DFT results

Task: estimate the transition-state theory on r2SCAN+rVV10 result for the reaction SiHCl3(g) → SiCl3* + H* (dissociative adsorption; SiCl3 goes to the Si rest atom and H to the Si adatom) at an adatom and the nearest rest atom (bare Si and bare Si) on clean Si(111)-2×2 with adatoms (1.54 nm² cell) (remark: this method missed its lab check on barriers; a barrierless path may exist).
Answer: log10 of the pseudo-first-order rate constant (s⁻¹) for reaction of a free site with the gas at 1 Torr and 400 °C 1.2, log10 of the pseudo-first-order rate constant (s⁻¹) for reaction of a free site with the gas at 1 Torr and 600 °C 1.3, log10 of the pseudo-first-order rate constant (s⁻¹) for reaction of a free site with the gas at 1 Torr and 800 °C 1.4, log10 of the pseudo-first-order rate constant (s⁻¹) for reaction of a free site with the gas at 1 Torr and 1000 °C 1.4, log10 of the rate constant (s⁻¹) for reaction from the adsorbed state at 400 °C 9.2 and log10 of the rate constant (s⁻¹) for reaction from the adsorbed state at 600 °C 9.8

Q: What does transition-state theory on rev-vdW-DF2//r2SCAN+rVV10 give for the reaction O-Si(nPr)(OMe)2* + H → O-Si(nPr)(OMe)* + MeOH (ligand's removal by a hydrogen atom; following O-H* + Si(nPr)(OMe)3 → O-Si(nPr)(OMe)2* + MeOH; the grafted Si is bonded to one O of the surface) on α-cristobalite SiO$_2$(101) with 4.9 single Si-OH groups per nm² (1.63 nm² cell) (remark: not checked against measurements)?
A: The log10 of the gas-surface reaction rate in s⁻¹ per free site at a reactant gas pressure of 1 Torr and 100 °C is -8.3, the log10 of the gas-surface reaction rate in s⁻¹ per free site at a reactant gas pressure of 1 Torr and 200 °C is -5.5, the log10 of the gas-surface reaction rate in s⁻¹ per free site at a reactant gas pressure of 1 Torr and 300 °C is -3.6 and the log10 of the gas-surface reaction rate in s⁻¹ per free site at a reactant gas pressure of 1 Torr and 400 °C is -2.4.